DFT results

According to anisotropic Eliashberg theory in r²SCAN, Hf2NbC3 [#164] has a Tc within anisotropic Migdal-Eliashberg theory at the r2SCAN level of 3.3 K. According to anisotropic Eliashberg theory in r²SCAN, Zr2H3Se [#164] has a Tc within anisotropic Migdal-Eliashberg theory at the r2SCAN level of 0.2 K. At the anisotropic Eliashberg theory in r²SCAN level, AlB2-type ScB2 shows a Tc within anisotropic Migdal-Eliashberg theory at the r2SCAN level of 0.2 K. According to anisotropic Eliashberg theory in r²SCAN, Y2NbRu2 [C2/c] has a Tc within anisotropic Migdal-Eliashberg theory at the r2SCAN level of 2.6 K. According to anisotropic Eliashberg theory in r²SCAN, MoN [#187] has a Tc within anisotropic Migdal-Eliashberg theory at the r2SCAN level of 8.8 K. When MoN (phase not stated) is measured, the superconducting temperature is 12 K (approximate). At the anisotropic Eliashberg theory in r²SCAN level, SrPt2Al [#166] shows a Tc within anisotropic Migdal-Eliashberg theory at the r2SCAN level of 0.0 K. At the anisotropic Eliashberg theory in r²SCAN level, ZrTa2C3 [#71] shows a Tc within anisotropic Migdal-Eliashberg theory at the r2SCAN level of 6.9 K. At the anisotropic Eliashberg theory in r²SCAN level, Hf4S [#13] shows a Tc within anisotropic Migdal-Eliashberg theory at the r2SCAN level of 1.0 K.